Simulation summary

dissociative electron attachment to gas-phase Al(OH)3 forming OH⁻ and Al(OH)2 was studied in CCSD(T)//ωB97X-D3(BJ) (remark: not checked against measurements), where its reaction threshold energy from thermochemistry at 0 K equals 3.78 eV.
the gas-phase dissociative ionization e⁻ + c-C4F7 → c-C4F6 + F⁺ + 2 e⁻ (parent molecule: heptafluorocyclobutyl radical) was studied in ωB97M-V//ωB97X-D3(BJ) (remark: not checked against measurements), where its reaction threshold energy from thermochemistry at 0 K equals 19.72 eV.
Within PBE0-D3(BJ)//ωB97X-D3(BJ), the gas-phase ion-pair formation e⁻ + EtPO3H2 → CH3CHP(O)(OH)2⁺ (rearranged) + H⁻ + e⁻ (parent molecule: ethylphosphonic acid) (remark: not checked against measurements) is found to have a reaction threshold energy from thermochemistry at 0 K of 9.92 eV.
Within B2GP-PLYP-D3(BJ)//ωB97X-D3(BJ), the gas-phase dissociative ionization e⁻ + InH2(iPr) → InH(iPr) + H⁺ + 2 e⁻ (remark: not checked against measurements) is found to have a reaction threshold energy from thermochemistry at 0 K of 16.43 eV.
the gas-phase dissociative ionization e⁻ + IrCp(C2H4)2 → Ir(C2H4)2⁺ + Cp + 2 e⁻ was studied in PBE0-D3(BJ)//ωB97X-D3(BJ) (remark: not checked against measurements; a ground state's spin is unsure), where its reaction threshold energy from thermochemistry at 0 K equals 11.18 eV.
Within B2GP-PLYP-D3(BJ)//ωB97X-D3(BJ), the gas-phase dissociative ionization e⁻ + SnCl(OH)2 → Sn(OH)2⁺ + Cl + 2 e⁻ (remark: not checked against measurements) is found to have a reaction threshold energy from thermochemistry at 0 K of 11.22 eV.
the gas-phase dissociative electron attachment e⁻ + AlHMe → AlH + CH3⁻ was studied in CCSD(T)//ωB97X-D3(BJ) (remark: not checked against measurements), where its reaction threshold energy from thermochemistry at 0 K equals 1.86 eV.
the gas-phase dissociative ionization e⁻ + c-C5HF7 → C5F7 (SMILES FC1=[C]C(F)(F)C(F)(F)C1(F)F) + H⁺ + 2 e⁻ (parent molecule: 1,3,3,4,4,5,5-heptafluorocyclopentene) was studied in PBE0-D3(BJ)//ωB97X-D3(BJ), where its reaction threshold energy from thermochemistry at 0 K equals 18.58 eV.
Within B2GP-PLYP-D3(BJ)//ωB97X-D3(BJ), the gas-phase dissociative ionization e⁻ + AsHPh → AsH + Ph⁺ + 2 e⁻ (remark: not checked against measurements) is found to have a reaction threshold energy from thermochemistry at 0 K of 11.24 eV.
Within ωB97M-V//ωB97X-D3(BJ), the gas-phase ion-pair formation e⁻ + SiF2(NHMe) → SiF(NHMe)⁺ + F⁻ + e⁻ (remark: not checked against measurements) is found to have a reaction threshold energy from thermochemistry at 0 K of 10.10 eV.
the gas-phase ion-pair formation e⁻ + Si(O)Me2 → Si(O)Me⁻ + CH3⁺ + e⁻ was studied in B2GP-PLYP-D3(BJ)//ωB97X-D3(BJ) (remark: not checked against measurements), where its reaction threshold energy from thermochemistry at 0 K equals 11.52 eV.
Within B2GP-PLYP-D3(BJ)//ωB97X-D3(BJ), the gas-phase dissociative ionization e⁻ + Mo(NtBu)Me → Mo(NtBu) + CH3⁺ + 2 e⁻ (remark: not checked against measurements; a ground state's spin is unsure; spin-contaminated) is found to have a reaction threshold energy from thermochemistry at 0 K of 12.60 eV.
Within B2GP-PLYP-D3(BJ)//ωB97X-D3(BJ), the gas-phase dissociative electron attachment e⁻ + SiH3CH2SiH2Me → SiH3CH2SiHCH3⁻ + H (parent molecule: 1,3-disilabutane) (remark: not checked against measurements) is found to have a reaction threshold energy from thermochemistry at 0 K of 2.74 eV.
Within ωB97M-V//ωB97X-D3(BJ), the gas-phase dissociative ionization e⁻ + WF2 → WF⁺ + F + 2 e⁻ (remark: not checked against measurements; a ground state's spin is unsure) is found to have a reaction threshold energy from thermochemistry at 0 K of 14.58 eV.
Within B2GP-PLYP-D3(BJ)//ωB97X-D3(BJ), the gas-phase ion-pair formation e⁻ + Ru(O)H → RuO⁺ + H⁻ + e⁻ (remark: not checked against measurements; a ground state's spin is unsure) is found to have a reaction threshold energy from thermochemistry at 0 K of 10.61 eV.
the gas-phase ion-pair formation e⁻ + HCNH → HNC⁺ + H⁻ + e⁻ (parent molecule: iminomethyl radical) was studied in r²SCAN-D4//ωB97X-D3(BJ) (remark: not checked against measurements), where its reaction threshold energy from thermochemistry at 0 K equals 12.82 eV.
the gas-phase dissociative electron attachment e⁻ + NbOF → NbO + F⁻ was studied in ωB97M-V//ωB97X-D3(BJ) (remark: not checked against measurements), where its reaction threshold energy from thermochemistry at 0 K equals 2.52 eV.
the gas-phase dissociative electron attachment e⁻ + SbO2(OH) → SbO2 + OH⁻ was studied in PBE0-D3(BJ)//ωB97X-D3(BJ) (remark: not checked against measurements), where its reaction threshold energy from thermochemistry at 0 K equals 1.09 eV.
Within r²SCAN-D4//ωB97X-D3(BJ), the electron-induced cleavage of a free HfF3(OH) molecule into neutral HfF3, the OH⁺ fragment ion and 2 outgoing electrons (remark: not checked against measurements) is found to have a reaction threshold energy from thermochemistry at 0 K of 18.65 eV.
the gas-phase ion-pair formation e⁻ + TiCl3(NEt2) → TiCl2(NEt2)⁺ (rearranged) + Cl⁻ + e⁻ was studied in B2GP-PLYP-D3(BJ)//ωB97X-D3(BJ) (remark: not checked against measurements), where its reaction threshold energy from thermochemistry at 0 K equals 7.88 eV.
Within r²SCAN-D4//ωB97X-D3(BJ), the AlCl2⁻ + NCO channel of dissociative attachment to AlCl2(NCO) in the gas phase (remark: not checked against measurements) is found to have a reaction threshold energy from thermochemistry at 0 K of 2.90 eV.
the gas-phase dissociative electron attachment e⁻ + Et2O → OEt + C2H5⁻ (parent molecule: diethyl ether) was studied in r²SCAN-D4//ωB97X-D3(BJ) (remark: not checked against measurements; a structure keeps a stray imaginary mode), where its reaction threshold energy from thermochemistry at 0 K equals 3.62 eV.
Within PBE0-D3(BJ)//ωB97X-D3(BJ), the gas-phase ion-pair dissociation e⁻ + TiI2 → TiI⁺ + I⁻ + e⁻ (remark: not checked against measurements) is found to have a reaction threshold energy from thermochemistry at 0 K of 7.47 eV.
Within ωB97M-V//ωB97X-D3(BJ), dissociative electron attachment to gas-phase WF(OH) forming OH⁻ and WF (remark: not checked against measurements; a ground state's spin is unsure) is found to have a reaction threshold energy from thermochemistry at 0 K of 3.89 eV.
the gas-phase dissociative ionization e⁻ + Sb(NMe2) → Sb + NMe2⁺ + 2 e⁻ was studied in CCSD(T)//ωB97X-D3(BJ) (remark: not checked against measurements; a ground state's spin is unsure; the ion is taken intact, though it has a lower isomer), where its reaction threshold energy from thermochemistry at 0 K equals 10.74 eV.
Within B2GP-PLYP-D3(BJ)//ωB97X-D3(BJ), electron-impact dissociative attachment of TaF2Cl2 gas forming TaF2Cl and Cl⁻ (remark: not checked against measurements) is found to have a reaction threshold energy from thermochemistry at 0 K of 0.72 eV.
Within r²SCAN-D4//ωB97X-D3(BJ), the gas-phase dissociative electron attachment e⁻ + AcOEt → OEt + CH3CO⁻ (parent molecule: ethyl acetate) (remark: not checked against measurements; a structure keeps a stray imaginary mode) is found to have a reaction threshold energy from thermochemistry at 0 K of 3.71 eV.
the gas-phase dissociative ionization e⁻ + Ti(NHMe)(OMe)3 → Ti(OMe)3⁺ + NHMe + 2 e⁻ was studied in r²SCAN-D4//ωB97X-D3(BJ) (remark: not checked against measurements), where its reaction threshold energy from thermochemistry at 0 K equals 9.62 eV.
CFBr2⁺ formation from gas-phase CFBr2I (e⁻ + CFBr2I → CFBr2⁺ + I + 2e⁻) was studied in B2GP-PLYP-D3(BJ)//ωB97X-D3(BJ) (remark: this method's mean absolute error is over its lab check's limit), where its reaction threshold energy from thermochemistry at 0 K equals 9.81 eV.
Within B2GP-PLYP-D3(BJ)//ωB97X-D3(BJ), gas-phase Si(NH2)2⁺ production via e⁻ + Si(NH2)3 → Si(NH2)2⁺ + NH2 + 2e⁻ (remark: not checked against measurements) is found to have a reaction threshold energy from thermochemistry at 0 K of 10.54 eV.
the reaction SbCl3(PH3)(g) + e⁻ → SbCl2(PH3)⁻(g) + Cl(g) was studied in B2GP-PLYP-D3(BJ)//ωB97X-D3(BJ) (remark: not checked against measurements), where its reaction threshold energy from thermochemistry at 0 K equals 1.43 eV.
the gas-phase dissociative electron attachment e⁻ + AlCl2(OMe) → AlCl(OMe)⁻ + Cl was studied in CCSD(T)//ωB97X-D3(BJ) (remark: not checked against measurements), where its reaction threshold energy from thermochemistry at 0 K equals 3.07 eV.